DFT results

When Ga5P2Sb3 (100) in Imm2, orthorhombic (film thickness 4.1 Å) is calculated with DFT-HSE06, the mean nearest-neighbour (NN) spacing is 2.400 Å, the geometric slab thickness excluding atomic radii is 3.396 Å and the shortest interatomic distance d_min is 2.295 Å.